Relaxed structures from a DFT study of Bi at the Σ13 (320)[001] symmetric tilt grain boundary in fcc Cu

They can include metastable forms and reference structures, such as a clean host or a free molecule. Learned potentials proposed many of the starting structures, and made any amorphous part.

A periodic cell (BiCu149), relaxed in r2SCAN with the first 24 atoms held:
150
Lattice="5.3635 6.4461 0 -5.3635 6.4461 0 0 0 25.2424" pbc="T T T"
Cu -1.787 2.502 0
Cu 1.788 2.502 0
Cu -3.575 6.273 0
Cu 0 6.273 0
Cu 3.576 6.273 0
Cu 0 8.948 0
Cu -1.787 4.928 1.133
Cu 1.788 4.928 1.133
Cu 0 11.374 1.133
Cu 0 1.008 1.271
Cu -1.787 7.453 1.271
Cu 1.788 7.454 1.271
Cu 0 3.432 1.736
Cu -1.787 9.878 1.736
Cu 1.788 9.878 1.736
Cu 0 3.432 23.506
Cu -1.787 9.878 23.506
Cu 1.788 9.878 23.506
Cu 0 1.008 23.971
Cu -1.787 7.453 23.971
Cu 1.788 7.454 23.971
Cu -1.787 4.928 24.109
Cu 1.788 4.928 24.109
Cu 0 11.374 24.109
Cu -3.576 5.95 2.439
Cu 0.002 5.949 2.44
Cu 3.575 5.951 2.441
Cu -3.575 8.446 2.701
Cu 0 8.447 2.702
Cu 3.576 8.447 2.702
Cu -1.784 4.42 3.423
Cu 1.788 4.42 3.425
Cu -0.004 10.866 3.422
Cu -0.001 0.501 3.797
Cu -1.787 6.947 3.795
Cu 1.787 6.949 3.799
Cu 0.003 2.947 4.262
Cu -1.791 9.393 4.262
Cu 1.788 9.397 4.26
Cu -3.575 5.429 4.85
Cu 0.005 5.431 4.859
Cu 3.571 5.431 4.859
Cu -3.575 7.92 5.233
Cu -0.002 7.924 5.234
Cu 3.577 7.925 5.234
Cu -1.778 3.932 5.817
Cu 1.788 3.929 5.83
Cu -0.01 10.378 5.817
Cu -1.785 6.417 6.273
Cu 1.787 6.424 6.282
Cu -0.003 12.863 6.274
Cu 0.008 2.453 6.731
Cu -1.796 8.9 6.731
Cu 1.788 8.905 6.72
Cu -3.575 4.915 7.287
Cu 0.013 4.917 7.32
Cu 3.563 4.916 7.319
Cu -3.576 7.397 7.702
Cu -0.004 7.407 7.701
Cu 3.577 7.406 7.701
Cu -1.774 3.442 8.255
Cu 1.788 3.433 8.304
Cu -0.013 9.888 8.255
Cu -1.782 5.89 8.75
Cu 1.788 5.89 8.773
Cu -0.005 12.335 8.751
Cu 0.012 1.957 9.147
Cu -1.799 8.404 9.147
Cu 1.787 8.412 9.132
Cu -3.575 4.43 9.744
Cu 0.025 4.39 9.853
Cu 3.551 4.39 9.854
Cu -3.576 6.905 10.15
Cu -0.002 6.876 10.131
Cu 3.578 6.875 10.132
Cu -1.763 2.945 10.693
Cu -0.025 9.392 10.693
Cu 1.788 2.944 10.872
Cu -1.739 5.438 11.275
Cu 1.787 5.352 11.343
Cu -0.047 11.884 11.276
Cu 1.788 7.821 11.445
Cu -0.036 1.49 11.48
Cu -1.753 7.937 11.479
Cu 0.009 3.879 12.624
Cu 3.569 6.55 12.622
Cu 0.007 6.55 12.621
Cu -3.574 6.731 12.622
Cu -1.798 10.327 12.619
Bi 1.789 10.309 12.622
Cu -0.035 1.491 13.764
Cu 1.787 7.822 13.796
Cu -1.752 7.937 13.764
Cu 1.787 5.352 13.899
Cu -1.739 5.438 13.968
Cu -0.048 11.884 13.968
Cu 1.789 2.944 14.371
Cu -1.762 2.945 14.55
Cu -0.025 9.392 14.55
Cu -3.574 6.904 15.094
Cu -0.002 6.876 15.112
Cu 3.578 6.876 15.11
Cu 0.025 4.39 15.39
Cu 3.55 4.39 15.39
Cu -3.575 4.43 15.498
Cu 0.012 1.956 16.096
Cu -1.799 8.402 16.096
Cu 1.788 8.411 16.111
Cu -1.782 5.888 16.493
Cu 1.788 5.889 16.471
Cu -0.006 12.335 16.492
Cu 1.788 3.432 16.94
Cu -1.775 3.442 16.987
Cu -0.014 9.888 16.987
Cu -3.575 7.396 17.541
Cu -0.002 7.405 17.543
Cu 3.578 7.407 17.541
Cu 0.013 4.915 17.923
Cu 3.562 4.916 17.924
Cu -3.576 4.915 17.955
Cu 0.008 2.453 18.511
Cu -1.795 8.899 18.512
Cu 1.787 8.904 18.522
Cu -1.784 6.416 18.97
Cu 1.788 6.423 18.961
Cu -0.003 12.863 18.969
Cu -1.778 3.932 19.425
Cu 1.788 3.929 19.413
Cu -0.01 10.379 19.425
Cu -3.575 7.92 20.009
Cu -0.001 7.925 20.009
Cu 3.578 7.925 20.009
Cu -3.575 5.429 20.392
Cu 0.005 5.43 20.383
Cu 3.57 5.431 20.384
Cu 0.004 2.947 20.98
Cu -1.79 9.393 20.981
Cu 1.787 9.397 20.982
Cu -0.001 0.502 21.447
Cu -1.787 6.947 21.446
Cu 1.788 6.949 21.444
Cu -1.784 4.42 21.819
Cu 1.788 4.42 21.817
Cu -0.004 10.868 21.82
Cu -3.575 8.446 22.541
Cu 0.001 8.447 22.54
Cu 3.575 8.447 22.539
Cu -3.575 5.95 22.803
Cu 0.001 5.95 22.802
Cu 3.574 5.951 22.803

A periodic cell (BiCu149), relaxed in r2SCAN with the first 24 atoms held:
150
Lattice="5.3635 6.4461 0 -5.3635 6.4461 0 0 0 25.2424" pbc="T T T"
Cu -1.787 2.502 0
Cu 1.788 2.502 0
Cu -3.575 6.273 0
Cu 0 6.273 0
Cu 3.576 6.273 0
Cu 0 8.948 0
Cu -1.787 4.928 1.133
Cu 1.788 4.928 1.133
Cu 0 11.374 1.133
Cu 0 1.008 1.271
Cu -1.787 7.453 1.271
Cu 1.788 7.454 1.271
Cu 0 3.432 1.736
Cu -1.787 9.878 1.736
Cu 1.788 9.878 1.736
Cu 0 3.432 23.506
Cu -1.787 9.878 23.506
Cu 1.788 9.878 23.506
Cu 0 1.008 23.971
Cu -1.787 7.453 23.971
Cu 1.788 7.454 23.971
Cu -1.787 4.928 24.109
Cu 1.788 4.928 24.109
Cu 0 11.374 24.109
Cu -3.575 5.909 2.439
Cu 0.005 5.908 2.448
Cu 3.571 5.908 2.449
Cu -3.576 8.398 2.685
Cu -0.001 8.396 2.69
Cu 3.577 8.397 2.691
Cu -1.775 4.344 3.412
Cu 1.788 4.343 3.421
Cu -0.012 10.79 3.412
Cu -0.002 0.403 3.788
Cu -1.785 6.85 3.787
Cu 1.787 6.854 3.802
Cu 0.008 2.841 4.24
Cu -1.797 9.288 4.239
Cu 1.788 9.292 4.231
Cu -3.576 5.287 4.831
Cu 0.013 5.292 4.871
Cu 3.563 5.291 4.871
Cu -3.576 7.766 5.195
Cu -0.007 7.773 5.201
Cu 3.581 7.772 5.202
Cu -1.772 3.768 5.797
Cu 1.787 3.764 5.839
Cu -0.015 10.214 5.797
Cu -1.794 6.21 6.256
Cu 1.787 6.213 6.297
Cu 0.005 12.655 6.257
Cu 1.787 8.709 6.645
Cu 0.018 2.257 6.662
Cu -1.806 8.704 6.662
Cu -3.575 4.7 7.268
Cu 0.017 4.663 7.375
Cu 3.559 4.663 7.376
Cu -0.021 7.139 7.627
Cu 3.595 7.138 7.628
Cu -3.576 7.17 7.646
Cu -1.754 3.176 8.216
Cu -0.034 9.623 8.215
Cu 1.788 3.173 8.376
Cu 1.788 5.554 8.841
Cu -1.765 5.65 8.774
Cu -0.02 12.096 8.774
Cu 1.787 8.008 8.939
Cu -0.028 1.698 8.995
Cu -1.761 8.145 8.995
Cu 0.007 4.001 10.133
Cu 0.007 6.664 10.104
Cu 3.569 6.665 10.105
Cu -3.575 6.857 10.111
Bi 1.788 10.428 10.148
Cu -1.795 10.45 10.129
Cu -0.047 1.513 11.274
Cu 1.787 7.865 11.287
Cu -1.738 7.958 11.273
Cu 1.787 5.383 11.395
Cu -1.714 5.463 11.467
Cu -0.074 11.91 11.467
Cu 1.79 2.943 11.84
Cu -1.773 2.946 12.056
Cu -0.014 9.393 12.058
Cu 0.017 6.846 12.607
Cu 3.559 6.847 12.605
Cu -3.574 6.874 12.586
Cu 0.035 4.339 12.895
Cu 3.541 4.34 12.895
Cu -3.575 4.388 13.015
Cu 0.003 1.877 13.605
Cu -1.789 8.322 13.605
Cu 1.789 8.338 13.62
Cu -1.769 5.793 13.994
Cu 1.788 5.791 13.983
Cu -0.018 12.24 13.993
Cu 1.789 3.313 14.448
Cu -1.775 3.33 14.509
Cu -0.012 9.777 14.51
Cu -3.574 7.248 15.034
Cu 0.004 7.261 15.046
Cu 3.573 7.263 15.045
Cu 0.017 4.756 15.447
Cu 3.56 4.757 15.448
Cu -3.575 4.76 15.479
Cu 0.008 2.27 16.021
Cu -1.794 8.715 16.021
Cu 1.788 8.725 16.035
Cu -1.781 6.209 16.479
Cu 1.788 6.218 16.477
Cu -0.005 12.656 16.479
Cu 1.788 3.714 16.947
Cu -1.778 3.719 16.964
Cu -0.01 10.165 16.965
Cu -3.575 7.665 17.5
Cu -0.001 7.673 17.506
Cu 3.577 7.674 17.506
Cu -3.575 5.165 17.937
Cu 0.006 5.168 17.929
Cu 3.57 5.168 17.93
Cu 0.005 2.671 18.481
Cu -1.791 9.116 18.483
Cu 1.788 9.121 18.487
Cu -0.001 0.179 18.957
Cu -1.787 6.625 18.957
Cu 1.788 6.63 18.957
Cu -1.783 4.114 19.408
Cu 1.788 4.115 19.404
Cu -0.004 10.562 19.409
Cu -3.575 8.08 19.988
Cu 0 8.082 19.991
Cu 3.576 8.082 19.99
Cu -3.575 5.575 20.385
Cu 0.001 5.576 20.384
Cu 3.574 5.577 20.384
Cu 0.001 3.064 20.964
Cu -1.789 9.511 20.965
Cu 1.788 9.512 20.966
Cu 0 0.603 21.444
Cu -1.788 7.049 21.443
Cu 1.788 7.05 21.444
Cu -1.787 4.503 21.81
Cu 1.787 4.505 21.809
Cu -0.001 10.95 21.81
Cu -3.575 8.5 22.53
Cu 0 8.501 22.53
Cu 3.576 8.5 22.53
Cu -3.576 5.992 22.806
Cu -0.001 5.993 22.806
Cu 3.576 5.993 22.807

A periodic cell (BiCu149), relaxed in r2SCAN with the first 24 atoms held:
150
Lattice="5.3635 6.4461 0 -5.3635 6.4461 0 0 0 25.2424" pbc="T T T"
Cu -1.787 2.502 0
Cu 1.788 2.502 0
Cu -3.575 6.273 0
Cu 0 6.273 0
Cu 3.576 6.273 0
Cu 0 8.948 0
Cu -1.787 4.928 1.133
Cu 1.788 4.928 1.133
Cu 0 11.374 1.133
Cu 0 1.008 1.271
Cu -1.787 7.453 1.271
Cu 1.788 7.454 1.271
Cu 0 3.432 1.736
Cu -1.787 9.878 1.736
Cu 1.788 9.878 1.736
Cu 0 3.432 23.506
Cu -1.787 9.878 23.506
Cu 1.788 9.878 23.506
Cu 0 1.008 23.971
Cu -1.787 7.453 23.971
Cu 1.788 7.454 23.971
Cu -1.787 4.928 24.109
Cu 1.788 4.928 24.109
Cu 0 11.374 24.109
Cu -3.574 5.948 2.442
Cu 0.001 5.948 2.444
Cu 3.574 5.948 2.442
Cu -3.573 8.445 2.702
Cu 0 8.445 2.705
Cu 3.573 8.445 2.703
Cu -1.786 4.416 3.427
Cu 1.785 4.417 3.428
Cu 0 10.863 3.426
Cu 0 0.5 3.792
Cu -1.786 6.944 3.802
Cu 1.786 6.944 3.802
Cu 0 2.942 4.263
Cu -1.788 9.392 4.268
Cu 1.788 9.392 4.269
Cu -3.569 5.424 4.857
Cu 0 5.423 4.867
Cu 3.57 5.424 4.857
Cu -3.575 7.918 5.233
Cu 0 7.917 5.24
Cu 3.575 7.918 5.234
Cu -1.78 3.924 5.834
Cu 1.78 3.923 5.833
Cu 0.001 10.372 5.826
Cu -1.783 6.41 6.285
Cu 1.783 6.409 6.286
Cu 0 12.855 6.258
Cu 0 2.449 6.734
Cu -1.788 8.893 6.735
Cu 1.788 8.893 6.735
Cu -3.563 4.902 7.307
Cu 0 4.906 7.344
Cu 3.565 4.902 7.307
Cu -3.583 7.396 7.687
Cu -0.001 7.393 7.719
Cu 3.583 7.394 7.688
Cu -1.782 3.43 8.302
Cu 1.783 3.431 8.302
Cu 0 9.866 8.278
Cu 0.001 12.322 8.714
Cu -1.792 5.884 8.784
Cu 1.793 5.884 8.785
Cu -1.814 8.387 9.14
Cu 1.815 8.387 9.14
Cu 0 1.963 9.151
Cu -3.558 4.424 9.798
Cu 3.559 4.424 9.799
Cu 0 4.36 9.89
Cu 0 6.816 10.144
Cu -3.628 6.889 10.114
Cu 3.629 6.887 10.116
Cu -1.814 2.955 10.832
Cu 1.814 2.955 10.83
Cu 0.001 12.03 11.284
Cu -1.79 5.327 11.357
Cu 1.791 5.326 11.357
Bi 0.001 9.45 11.364
Cu 0.001 1.56 11.505
Cu -1.904 7.739 11.458
Cu 1.904 7.737 11.457
Cu -0.003 3.893 12.645
Cu 0 6.556 12.627
Cu -3.592 6.54 12.654
Cu 3.594 6.54 12.654
Cu -2.029 10.406 12.846
Cu 2.033 10.405 12.845
Cu 0.002 1.443 13.776
Cu -1.817 7.975 13.753
Cu 1.818 7.976 13.752
Cu 0.002 11.833 13.935
Cu -1.733 5.457 13.959
Cu 1.733 5.458 13.957
Cu -1.718 2.985 14.458
Cu 1.72 2.985 14.459
Cu 0.001 9.438 14.46
Cu -3.567 6.909 15.102
Cu 3.569 6.91 15.101
Cu 0.001 6.951 15.09
Cu -3.546 4.427 15.397
Cu 3.547 4.427 15.397
Cu 0 4.452 15.433
Cu 0.001 1.985 16.094
Cu -1.798 8.446 16.081
Cu 1.799 8.446 16.08
Cu -1.779 5.929 16.487
Cu 1.78 5.931 16.486
Cu 0.001 12.355 16.465
Cu 0 9.913 16.941
Cu -1.779 3.467 16.96
Cu 1.779 3.469 16.961
Cu -3.575 7.429 17.532
Cu 0 7.44 17.532
Cu 3.576 7.43 17.531
Cu -3.574 4.938 17.914
Cu 0 4.945 17.935
Cu 3.574 4.939 17.915
Cu 0.001 2.476 18.511
Cu -1.789 8.925 18.502
Cu 1.79 8.925 18.502
Cu -1.788 6.442 18.963
Cu 1.788 6.442 18.962
Cu 0 12.883 18.953
Cu -1.789 3.951 19.413
Cu 1.788 3.951 19.413
Cu 0 10.396 19.404
Cu -3.575 7.939 20.003
Cu 0 7.94 20.002
Cu 3.576 7.939 20.001
Cu -3.577 5.444 20.376
Cu 0 5.446 20.384
Cu 3.577 5.445 20.377
Cu 0 2.961 20.977
Cu -1.787 9.407 20.974
Cu 1.788 9.405 20.973
Cu 0 0.512 21.439
Cu -1.788 6.958 21.443
Cu 1.788 6.958 21.443
Cu -1.79 4.428 21.815
Cu 1.789 4.429 21.815
Cu 0.001 10.874 21.812
Cu -3.576 8.452 22.537
Cu 0.001 8.452 22.536
Cu 3.575 8.451 22.535
Cu -3.577 5.954 22.799
Cu 0 5.954 22.802
Cu 3.577 5.954 22.8

A periodic cell (BiCu149), relaxed in r2SCAN with the first 24 atoms held:
150
Lattice="5.3635 6.4461 0 -5.3635 6.4461 0 0 0 25.2424" pbc="T T T"
Cu -1.787 2.502 0
Cu 1.788 2.502 0
Cu -3.575 6.273 0
Cu 0 6.273 0
Cu 3.576 6.273 0
Cu 0 8.948 0
Cu -1.787 4.928 1.133
Cu 1.788 4.928 1.133
Cu 0 11.374 1.133
Cu 0 1.008 1.271
Cu -1.787 7.453 1.271
Cu 1.788 7.454 1.271
Cu 0 3.432 1.736
Cu -1.787 9.878 1.736
Cu 1.788 9.878 1.736
Cu 0 3.432 23.506
Cu -1.787 9.878 23.506
Cu 1.788 9.878 23.506
Cu 0 1.008 23.971
Cu -1.787 7.453 23.971
Cu 1.788 7.454 23.971
Cu -1.787 4.928 24.109
Cu 1.788 4.928 24.109
Cu 0 11.374 24.109
Cu -3.572 5.943 2.437
Cu 0 5.944 2.438
Cu 3.573 5.944 2.437
Cu -3.575 8.438 2.699
Cu 0 8.439 2.702
Cu 3.575 8.438 2.7
Cu -1.782 4.405 3.42
Cu 1.783 4.405 3.42
Cu 0.001 10.855 3.418
Cu 0.001 0.483 3.788
Cu -1.785 6.934 3.793
Cu 1.785 6.934 3.794
Cu 0 2.926 4.257
Cu -1.791 9.378 4.257
Cu 1.791 9.379 4.258
Cu -3.565 5.407 4.847
Cu 3.566 5.406 4.847
Cu 0.002 5.409 4.854
Cu -3.576 7.895 5.225
Cu -0.001 7.904 5.234
Cu 3.576 7.894 5.226
Cu -1.775 3.9 5.82
Cu 1.776 3.899 5.819
Cu 0 10.352 5.804
Cu 0 12.828 6.25
Cu -1.779 6.39 6.273
Cu 1.779 6.389 6.273
Cu 0 2.41 6.725
Cu -1.798 8.867 6.716
Cu 1.798 8.866 6.717
Cu -3.557 4.877 7.287
Cu 0 4.876 7.318
Cu 3.559 4.878 7.287
Cu -3.579 7.358 7.69
Cu 0 7.364 7.707
Cu 3.578 7.357 7.692
Cu 0 9.846 8.218
Cu -1.76 3.385 8.279
Cu 1.761 3.385 8.277
Cu 0.001 12.313 8.696
Cu -1.777 5.844 8.761
Cu 1.778 5.845 8.762
Cu -1.806 8.353 9.124
Cu 1.805 8.353 9.125
Cu 0.001 1.923 9.158
Cu -3.503 4.338 9.748
Cu 3.503 4.338 9.745
Cu 0.002 4.347 9.883
Cu -3.549 6.895 10.139
Cu 3.55 6.896 10.14
Cu 0 6.806 10.152
Cu -0.001 9.223 10.606
Cu -1.802 2.955 10.844
Cu 1.803 2.955 10.843
Cu -1.785 5.381 11.353
Cu 1.786 5.382 11.353
Cu 0.001 1.56 11.506
Cu -1.77 7.921 11.486
Cu 1.77 7.922 11.486
Bi -0.002 11.658 11.49
Cu 0 3.911 12.649
Cu 0 6.59 12.631
Cu -3.501 6.704 12.696
Cu 3.502 6.706 12.698
Cu -2.038 10.254 12.759
Cu 2.037 10.255 12.76
Cu 0.002 1.516 13.795
Cu -1.751 7.97 13.789
Cu 1.75 7.971 13.789
Cu -1.754 5.428 13.943
Cu 1.754 5.429 13.943
Cu 0 11.941 14.12
Cu -0.001 9.484 14.441
Cu -1.76 2.975 14.467
Cu 1.762 2.976 14.468
Cu -3.549 6.936 15.14
Cu 0 6.929 15.111
Cu 3.55 6.937 15.14
Cu -3.543 4.435 15.405
Cu 0 4.431 15.412
Cu 3.543 4.436 15.405
Cu 0.001 1.991 16.116
Cu -1.779 8.456 16.107
Cu 1.779 8.457 16.106
Cu -1.771 5.925 16.493
Cu 1.771 5.926 16.494
Cu 0 12.384 16.531
Cu -1.782 3.468 16.965
Cu 1.783 3.469 16.965
Cu 0 9.936 16.951
Cu 0 7.444 17.547
Cu -3.564 7.44 17.56
Cu 3.565 7.441 17.56
Cu -3.565 4.945 17.927
Cu 0 4.941 17.937
Cu 3.564 4.946 17.928
Cu 0.001 2.479 18.524
Cu -1.783 8.933 18.518
Cu 1.784 8.934 18.517
Cu 0 0.001 18.979
Cu -1.781 6.445 18.974
Cu 1.782 6.446 18.974
Cu -1.787 3.952 19.419
Cu 1.788 3.952 19.419
Cu 0 10.405 19.411
Cu -3.571 7.945 20.018
Cu 0.001 7.945 20.015
Cu 3.573 7.945 20.017
Cu -3.573 5.447 20.384
Cu 0 5.446 20.39
Cu 3.574 5.449 20.385
Cu 0.001 2.963 20.985
Cu -1.785 9.411 20.982
Cu 1.786 9.411 20.982
Cu 0.001 0.515 21.45
Cu -1.787 6.96 21.451
Cu 1.787 6.961 21.451
Cu -1.788 4.431 21.817
Cu 1.789 4.431 21.818
Cu 0.001 10.879 21.816
Cu -3.575 8.454 22.545
Cu 0.001 8.454 22.544
Cu 3.575 8.454 22.544
Cu -3.576 5.954 22.803
Cu 0 5.956 22.805
Cu 3.576 5.955 22.803

A periodic cell (BiCu150), relaxed in r2SCAN with the first 24 atoms held:
151
Lattice="5.3635 6.4461 0 -5.3635 6.4461 0 0 0 25.2424" pbc="T T T"
Cu -1.787 2.502 0
Cu 1.788 2.502 0
Cu -3.575 6.273 0
Cu 0 6.273 0
Cu 3.576 6.273 0
Cu 0 8.948 0
Cu -1.787 4.928 1.133
Cu 1.788 4.928 1.133
Cu 0 11.374 1.133
Cu 0 1.008 1.271
Cu -1.787 7.453 1.271
Cu 1.788 7.454 1.271
Cu 0 3.432 1.736
Cu -1.787 9.878 1.736
Cu 1.788 9.878 1.736
Cu 0 3.432 23.506
Cu -1.787 9.878 23.506
Cu 1.788 9.878 23.506
Cu 0 1.008 23.971
Cu -1.787 7.453 23.971
Cu 1.788 7.454 23.971
Cu -1.787 4.928 24.109
Cu 1.788 4.928 24.109
Cu 0 11.374 24.109
Cu -3.577 5.949 2.43
Cu 0.001 5.949 2.43
Cu 3.577 5.952 2.428
Cu -3.574 8.444 2.685
Cu -0.001 8.445 2.685
Cu 3.576 8.445 2.688
Cu -1.787 4.418 3.402
Cu 1.793 4.416 3.41
Cu -0.003 10.863 3.411
Cu 0 0.499 3.779
Cu -1.787 6.939 3.779
Cu 1.79 6.945 3.777
Cu 0.005 2.944 4.234
Cu -1.787 9.387 4.239
Cu 1.783 9.39 4.234
Cu -3.582 5.422 4.834
Cu 0.009 5.422 4.833
Cu 3.576 5.429 4.831
Cu -3.57 7.912 5.204
Cu -0.004 7.912 5.201
Cu 3.576 7.921 5.209
Cu -1.787 3.93 5.762
Cu 1.801 3.924 5.794
Cu -0.011 10.369 5.793
Cu -1.787 6.395 6.244
Cu 1.793 6.417 6.246
Cu -0.005 12.863 6.247
Cu 0.017 2.449 6.676
Cu -1.787 8.883 6.693
Cu 1.77 8.894 6.676
Cu -3.599 4.904 7.275
Cu 0.025 4.904 7.276
Cu 3.577 4.917 7.27
Cu -3.565 7.382 7.658
Cu -0.01 7.383 7.657
Cu 3.576 7.413 7.672
Cu -1.787 3.445 8.124
Cu 1.82 3.426 8.235
Cu -0.029 9.87 8.235
Cu -1.787 5.855 8.708
Cu 1.808 5.89 8.718
Cu -0.017 12.335 8.719
Cu 0.042 1.949 9.07
Cu -1.787 8.37 9.108
Cu 1.748 8.396 9.07
Cu 0.078 4.383 9.787
Cu 3.577 4.406 9.777
Cu 1.711 10.829 9.787
Cu -3.593 6.861 10.096
Cu 0.02 6.861 10.094
Cu 3.577 6.891 10.107
Cu -1.788 2.953 10.404
Cu 1.873 2.924 10.733
Cu -0.082 9.37 10.732
Cu -1.787 5.347 11.127
Cu 1.855 5.401 11.269
Cu -0.064 11.847 11.271
Cu 0 1.508 11.419
Cu -1.787 7.843 11.438
Cu 1.789 7.955 11.419
Cu 0.393 3.807 12.481
Cu 0.091 6.627 12.549
Cu 1.393 10.25 12.483
Cu -1.788 2.622 12.64
Cu 3.577 6.546 12.612
Cu -3.662 6.627 12.551
Cu -1.785 10.321 12.592
Cu -1.786 7.974 13.726
Cu 0.003 1.464 13.793
Bi -1.786 5.167 13.798
Cu 1.786 7.909 13.793
Cu 1.808 5.358 13.915
Cu -0.02 11.805 13.915
Cu 1.803 2.93 14.452
Cu -0.013 9.377 14.453
Cu -1.788 2.74 14.937
Cu 3.576 6.776 15.107
Cu -3.595 6.858 15.116
Cu 0.021 6.859 15.116
Cu 3.576 4.337 15.404
Cu 0.091 4.315 15.554
Cu 1.698 10.762 15.553
Cu -1.787 8.334 16.093
Cu 0.073 1.875 16.18
Cu 1.716 8.322 16.181
Cu 1.799 5.833 16.507
Cu -0.011 12.279 16.507
Cu -1.787 5.827 16.577
Cu 1.84 3.371 17.006
Cu -0.051 9.818 17.005
Cu -1.788 3.397 17.163
Cu 3.576 7.366 17.546
Cu -3.55 7.329 17.582
Cu -0.025 7.328 17.582
Cu -3.608 4.865 17.997
Cu 0.032 4.864 17.997
Cu 3.576 4.878 17.954
Cu -1.787 8.839 18.542
Cu 0.03 2.409 18.568
Cu 1.759 8.854 18.569
Cu -1.787 6.357 19.024
Cu 1.8 6.385 18.987
Cu -0.011 12.832 18.988
Cu -0.024 10.339 19.45
Cu -1.788 3.901 19.5
Cu 1.812 3.892 19.45
Cu -3.568 7.882 20.04
Cu -0.006 7.883 20.041
Cu 3.576 7.899 20.023
Cu -3.594 5.401 20.42
Cu 0.019 5.399 20.42
Cu 3.575 5.408 20.408
Cu 0.009 2.927 21.007
Cu -1.787 9.364 21.003
Cu 1.779 9.373 21.008
Cu -0.004 0.485 21.461
Cu -1.788 6.921 21.471
Cu 1.793 6.931 21.46
Cu -1.788 4.407 21.846
Cu 1.799 4.402 21.835
Cu -0.01 10.848 21.835
Cu 3.576 8.438 22.549
Cu -3.575 8.436 22.555
Cu 0 8.436 22.555
Cu -3.581 5.944 22.816
Cu 0.006 5.943 22.814
Cu 3.576 5.947 22.813

A periodic cell (BiCu150), relaxed in r2SCAN with the first 24 atoms held:
151
Lattice="5.3635 6.4461 0 -5.3635 6.4461 0 0 0 25.2424" pbc="T T T"
Cu -1.787 2.502 0
Cu 1.788 2.502 0
Cu -3.575 6.273 0
Cu 0 6.273 0
Cu 3.576 6.273 0
Cu 0 8.948 0
Cu -1.787 4.928 1.133
Cu 1.788 4.928 1.133
Cu 0 11.374 1.133
Cu 0 1.008 1.271
Cu -1.787 7.453 1.271
Cu 1.788 7.454 1.271
Cu 0 3.432 1.736
Cu -1.787 9.878 1.736
Cu 1.788 9.878 1.736
Cu 0 3.432 23.506
Cu -1.787 9.878 23.506
Cu 1.788 9.878 23.506
Cu 0 1.008 23.971
Cu -1.787 7.453 23.971
Cu 1.788 7.454 23.971
Cu -1.787 4.928 24.109
Cu 1.788 4.928 24.109
Cu 0 11.374 24.109
Cu -3.575 5.945 2.43
Cu 0.001 5.947 2.427
Cu 3.576 5.944 2.428
Cu -3.578 8.439 2.685
Cu 0.001 8.439 2.683
Cu 3.578 8.438 2.685
Cu -1.784 4.41 3.407
Cu 1.786 4.407 3.407
Cu 0.003 10.853 3.397
Cu -0.001 0.479 3.781
Cu -1.787 6.933 3.777
Cu 1.791 6.933 3.773
Cu -0.001 2.929 4.236
Cu -1.792 9.375 4.226
Cu 1.795 9.376 4.227
Cu -3.571 5.408 4.837
Cu 0.004 5.413 4.823
Cu 3.573 5.403 4.828
Cu -3.584 7.892 5.197
Cu 0.004 7.903 5.197
Cu 3.583 7.894 5.202
Cu -1.781 3.91 5.785
Cu 1.781 3.899 5.786
Cu 0.003 10.354 5.75
Cu -1.779 6.391 6.243
Cu 1.793 6.394 6.234
Cu -0.009 12.811 6.258
Cu -0.006 2.412 6.686
Cu -1.801 8.865 6.659
Cu 1.81 8.873 6.665
Cu 0.009 4.888 7.247
Cu -3.562 4.888 7.288
Cu 3.556 4.87 7.273
Cu -3.594 7.349 7.637
Cu 3.586 7.347 7.664
Cu 0.016 7.383 7.654
Cu 0.004 9.863 8.098
Cu -1.766 3.41 8.209
Cu 1.764 3.366 8.224
Cu 1.778 5.85 8.695
Cu -1.756 5.858 8.716
Cu -0.022 12.25 8.781
Cu -1.808 8.357 9.046
Cu -0.017 1.883 9.103
Cu 1.842 8.372 9.06
Cu 0.046 4.356 9.713
Cu 3.454 4.313 9.787
Cu -3.515 4.399 9.816
Cu -3.555 6.905 10.027
Cu 3.511 6.798 10.12
Cu 0.036 6.874 10.088
Cu 0.026 9.358 10.353
Cu -1.717 2.915 10.652
Cu 1.683 2.906 10.797
Cu -1.532 5.327 11.235
Cu 1.672 5.372 11.298
Cu -0.227 11.628 11.301
Cu -0.117 1.378 11.447
Cu 1.804 7.973 11.438
Cu -1.704 8.053 11.423
Cu -2.945 3.685 12.622
Cu -0.01 3.775 12.622
Cu 3.212 3.902 12.624
Bi -3.54 6.391 12.619
Cu 3.453 6.511 12.622
Cu 0.036 6.684 12.622
Cu 0.091 9.377 12.62
Cu -0.116 1.378 13.796
Cu 1.801 7.974 13.805
Cu -1.705 8.052 13.819
Cu 1.669 5.372 13.946
Cu -0.225 11.629 13.942
Cu -1.534 5.328 14.009
Cu 1.684 2.906 14.449
Cu -1.718 2.914 14.591
Cu 0.026 9.36 14.888
Cu 3.511 6.798 15.123
Cu -3.555 6.903 15.214
Cu 0.035 6.874 15.154
Cu -3.514 4.398 15.428
Cu 3.454 4.314 15.455
Cu 0.044 4.356 15.533
Cu -0.017 1.882 16.139
Cu -1.809 8.356 16.195
Cu 1.842 8.371 16.183
Cu 1.777 5.849 16.547
Cu -1.757 5.858 16.527
Cu -0.022 12.249 16.462
Cu -1.766 3.409 17.034
Cu 1.763 3.366 17.019
Cu 0.003 9.862 17.145
Cu -3.593 7.349 17.605
Cu 3.584 7.346 17.579
Cu 0.015 7.381 17.589
Cu -3.563 4.888 17.955
Cu 0.008 4.887 17.996
Cu 3.555 4.87 17.968
Cu -0.006 2.411 18.556
Cu -1.801 8.864 18.583
Cu 1.81 8.872 18.578
Cu -1.78 6.391 19
Cu 1.791 6.392 19.009
Cu -0.009 12.812 18.984
Cu -1.781 3.909 19.458
Cu 1.78 3.899 19.456
Cu 0.003 10.354 19.492
Cu -3.585 7.893 20.045
Cu 0.004 7.903 20.045
Cu 3.583 7.893 20.041
Cu -3.573 5.409 20.405
Cu 0.003 5.414 20.42
Cu 3.572 5.402 20.413
Cu -0.001 2.929 21.006
Cu -1.792 9.375 21.016
Cu 1.795 9.376 21.015
Cu -0.001 0.48 21.461
Cu -1.788 6.933 21.464
Cu 1.791 6.933 21.469
Cu -1.785 4.41 21.835
Cu 1.785 4.407 21.835
Cu 0.002 10.854 21.845
Cu -3.577 8.439 22.557
Cu 0.001 8.439 22.559
Cu 3.578 8.438 22.558
Cu -3.574 5.945 22.812
Cu 0 5.948 22.816
Cu 3.576 5.945 22.814
